Computed values

Crystal  Space group  System  Theory  Result
Mo1 Nb1 W2  C2/m, monoclinic  C2/m order with 67% unlike pairs  PET-OMAD-S (machine-learned potential)  shear modulus (VRH average) 92.79 GPa; polycrystalline Young's modulus (Hill) 247.8 GPa; highest Γ-point phonon frequency of the simulation cell 272.9 cm-1; ΔE relative to the P2/m configuration -2.398 meV/atom; Hill-averaged Poisson ratio 0.335; polycrystalline P-wave velocity 5.092 km s⁻¹
Mo1 N2 Ta1  P-3m1, trigonal  -  PET-OMAD-S (machine-learned potential)  shear modulus (VRH average) 208.4 GPa; polycrystalline Young's modulus (Hill) 518.3 GPa; second-order elastic constant C11 531.2 GPa; second-order elastic constant C12 208.6 GPa; second-order elastic constant C13 213.3 GPa; second-order elastic constant C33 727.9 GPa